Simulation summary

## TaVS2Se2 (space group R3m, #160)
r2SCAN+D3(BJ) results
magnetic moment per atom: 0.15 Bohr magnetons per atom

## HfCo2Ni2In3 (space group P-4m2, #115)
TASK results
magnetic moment per atom: 0.40 Bohr magnetons per atom

## KRhF6 (space group R-3, #148), (10-10) biaxial strain, ε = -2%
r2SCAN results
magnetic moment per atom: 0.25 Bohr magnetons per atom

## LaCrC2 (space group Amm2), spins 120° spiral
SOGGA results
magnetic moment per atom: 0.00 Bohr magnetons per atom

## CoNb (space group Pm-3m)
r2SCAN results
magnetic moment per atom: 0.93 Bohr magnetons per atom

## Sr2CoBiO6 (space group I4/m)
r2SCAN results
magnetic moment per atom: 0.40 Bohr magnetons per atom

## Mn2Ga2AlIn (space group Pmm2, #25), ordering with Pmm2 symmetry, 0% of pairs unlike
PBEsol results
magnetic moment per atom: 0.46 Bohr magnetons per atom

## U3RuRh2Sn3 (space group P-6, #174)
PBEsol results
magnetic moment per atom: 0.61 Bohr magnetons per atom

## Sr2ZrIrO6 (space group C2/m), at 2 GPa
LDA results
magnetic moment per atom: 0.00 Bohr magnetons per atom

## TiFe3Al2 (space group P4/mmm), -3.6% biaxial strain in the (001) plane
AM05 results
magnetic moment per atom: 0.21 Bohr magnetons per atom

## Mn2O3 (space group R-3), -3% biaxial strain in the (0001) plane
LDA results
magnetic moment per atom: 1.59 Bohr magnetons per atom

## MgNi6Ga (space group P4/mmm, #123), using the MgPt6Ga cell parameters
HSE06 results
magnetic moment per atom: 0.42 Bohr magnetons per atom

## Mn2Fe3Ge (space group P6_3/mmc, #194)
PBEsol results
magnetic moment per atom: 1.75 Bohr magnetons per atom

## La3FeO6 (space group Cmc2_1, #36), FM state
PBEsol results
magnetic moment per atom: 0.50 Bohr magnetons per atom

## YFe2S6 (space group P-31m, #162)
WC results
magnetic moment per atom: 0.00 Bohr magnetons per atom

## PuSi2 (space group I41/amd)
HSE06 results
remark: not the ground state
magnetic moment per atom: 1.61 Bohr magnetons per atom

## Ti4Ag3AuHg8 (space group I4/mmm, #139)
MS0 results
magnetic moment per atom: 0.46 Bohr magnetons per atom

## Cr6FePd5 (space group Immm, #71)
PBEsol results
remark: doubtful
magnetic moment per atom: 0.32 Bohr magnetons per atom

## MoIr2Co (space group Amm2)
MS-B86bl results
magnetic moment per atom: 0.30 Bohr magnetons per atom

## Co2PtNi3 (space group P3m1, #156), (0001)-plane biaxial strain: -3.6%, cell clamped out of plane
WC results
magnetic moment per atom: 0.90 Bohr magnetons per atom

## MgMnSe2 (space group P4/mmm)
HSE06 results
remark: not the ground state
magnetic moment per atom: 1.25 Bohr magnetons per atom

## Ti6Co5Ir (space group Immm, #71), under uniaxial strain of +2% in the [010] direction
r2SCAN results
magnetic moment per atom: 0.45 Bohr magnetons per atom

## TiPd2Co (space group P4/mmm, #123), using the HfPd2Co cell parameters
PBEsol results
magnetic moment per atom: 0.19 Bohr magnetons per atom

## Na2HgMnCl6 (space group R3, #146), antiferromagnetic order between adjacent (0001) planes
PBEsol results
magnetic moment per atom: 0.00 Bohr magnetons per atom